DFT results

crystal; space group; functional; result
scandium telluride ScTe₅; Cmcm, orthorhombic; r2SCAN+rVV10; mean atomic volume 33.5 Å^3/atom
rubidium silver actinium fluoride RbAgAc₂F₈; Pmmm, orthorhombic; DFT (r2SCAN); CBM effective mass 0.65 m₀
Ti₃Ta₃Ir₂ intermetallic; R32, rhombohedral; DFT (r2SCAN); maximum ρλ over the transport axes 15.9 ×10⁻¹⁶ Ω m²
LaCo₂Cu intermetallic; R3m, rhombohedral; DFT (r2SCAN); "La 5d contribution to N(EF) in states per eV per La atom 0.66; La 4f contribution to N(EF) in states per eV per La atom 0.074; Co 3d contribution to N(EF) in states per eV per Co atom 0.58; Cu 3d contribution to N(EF) in states per eV per Cu atom 0.13"
Y₂Rh₅Zn₂In intermetallic; P4/mbm, tetragonal; DFT (r2SCAN); "principal component of the electric field gradient at the indium site -2.58 ×10²¹ V/m²; EFG asymmetry parameter η at the In site 0.00; magnitude of the In quadrupole coupling constant 48.2 MHz; frequency of the uppermost In NQR line 8.03 MHz"
potassium neptunium tin sulfide K₂NpSnS₄; P2/m, monoclinic; r2SCAN+rVV10; "E_hull 13 meV per atom; cohesive energy of the solid 4.26 eV/atom; mass density 4.39 g/cc; heat of formation with spin-orbit effects included -1.435 eV/atom"
Li4AgCrCl8; Cmmm; r2SCAN+U; "E_hull 15 meV per atom; mass density 2.82 g/cc"
Ni₅Zn₆ intermetallic; Immm, orthorhombic; DFT (r2SCAN); "real part ε1 of the complex permittivity for 633 nm light -8.5; imaginary relative permittivity (2nk) at 633 nm 13"